{"formula": "clean Co(0001) surface", "case": "surface Co atom (bonded to 9 Co, and to Cl and Ge of the adsorbate; 0.1 Å above the adsorbate-free surface's top heavy atom; one of 2 alike) beside reacted GeCl4 (split into Ge (on Co) and 4 × Cl (on Co)), adsorbed at a surface density of 1.19 × 10¹⁴ per cm²", "xc": "r2SCAN on r2SCAN+rVV10 geometries", "remark": "other products may be lower", "ground-state partial charge on Co from Bader analysis [e]": 0.12, "q_Bader(Co) with the core hole (hole charge included) [e]": 0.01, "local spin magnetic moment on Co in the ground state [μB]": 1.81, "site-resolved Co spin moment after core-hole creation [μB]": 0.47, "range of initial-state Co 2p3/2 core-level shifts among like atoms (max − min) [eV]": 0.06}
{"formula": "single Co impurity in carbon-doped silicon oxide (SiCOH) with 25% CH2 bridging", "case": "charge state +2, averaged over the lowest-energy site in each cell", "xc": "r2SCAN", "remark": "the glass is a bond-switching model", "QTAIM charge of Co [e]": 1.39, "net magnetic moment (spin) [μB]": 3}
{"formula": "NbAl3", "sg": "I4/mmm", "case": "Co migration by the vacancy mechanism, on Al's site, paired with a vacancy of Al", "xc": "r2SCAN", "Bader charge of Co in the lowest-energy configuration [e]": -0.86, "local magnetic moment on Co in the most stable configuration [μB]": 1.75, "defect relaxation volume in the ground state [Å3]": -4.5, "closest Co-Al contact in the lowest-energy structure [angstrom]": 2.67, "closest Co-Nb contact in the lowest-energy structure [angstrom]": 2.85}
{"formula": "CoSi2(111) (bare, Si-Co-Si termination)", "case": "surface Co atom (bonded to 7 Si, and to Mo of the adsorbate; 0.7 Å below the adsorbate-free surface's top heavy atom) beside intact adsorbed MoCl5, adsorbed at a surface density of 0.91 × 10¹⁴ per cm²", "xc": "r2SCAN on r2SCAN+rVV10 geometries", "remark": "at best metastable, as a reacted form is lower", "ground-state partial charge on Co from Bader analysis [e]": -1.23, "q_Bader(Co) with the core hole (hole charge included) [e]": -0.93, "local spin magnetic moment on Co in the ground state [μB]": 0.11, "site-resolved Co spin moment after core-hole creation [μB]": 0.01}
{"formula": "interstitial Co in amorphous Ta2O5", "case": "charge state 0, averaged over the lowest-energy site in each cell", "xc": "r2SCAN", "remark": "a learned potential made the glass; charge or spin leaves the guest in some cells; an electronic state is unsure", "QTAIM charge of Co [e]": 0.75, "net magnetic moment (spin) [μB]": 1}
{"formula": "α-cristobalite SiO2(101) surface with 4.9 single silanol groups per nm²", "case": "Co atom (in C8H17CoN2; bonded to 2 N, and to 2 O of the surface) of the adsorbed product of the step O-H* + Co(iPr-amd)2 → O-Co(iPr-amd)* + HiPr-amd (iPr-amd = N,N'-diisopropylacetamidinato), adsorbed at a surface density of 0.61 × 10¹⁴ per cm²", "xc": "r2SCAN on r2SCAN+rVV10 geometries", "remark": "the product may have lower forms; less sure, as electrons probably drifted into a level that the hole pulls down", "q_Bader(Co) with the core hole (hole charge included) [e]": 1.09, "site-resolved Co spin moment after core-hole creation [μB]": 1.50, "gain in QTAIM electron population of the adsorbate due to the core hole (exaggerates the charge transfer)": 0.28}
{"formula": "interstitial Co in amorphous Ge2As3Se5", "case": "charge state +1, averaged over cells", "xc": "r2SCAN", "remark": "a learned potential made the glass", "atoms-in-molecules charge of Co at the migration TS [e]": 0.51, "M_tot (migration transition state) [μB]": 2, "distance from Co to its nearest atom at the transition state of migration [angstrom]": 2.29, "host strain energy at the saddle point of the hop [eV]": 0.56}